A freestanding sheet of monoclinic Bi$_2$Sb$_4$Se$_4$Te$_5$ (Cm) (2-layer-thick film) was studied in r²SCAN+D3(BJ) (remark: doubtful), where its ionisation energy equals 4.83 eV.
Within BEEF-vdW, neutral antisite copper on the silver sublattice (next to 2 Ag, 6 Cu and 4 Sn) in monoclinic Ag$_2$Cu$_3$NiSn$_2$ (Pm) (32-atom simulation cell, with respect to the elemental phases) (remark: doubtful: it includes the strain energy of another functional's geometry) is found to have a defect formation enthalpy ΔH$_f$ of -0.42 eV.